{"formula": "CuI", "sg": "F-43m", "case": "in shear on (111) along [1-10], other stresses relaxed", "xc": "DFT-r2SCAN", "shortest Cu-I distance (among the unstrained crystal's neighbours, at the highest stress) [Å]": 2.58, "longest Cu-I distance (among the unstrained crystal's neighbours, at the highest stress) [Å]": 2.77}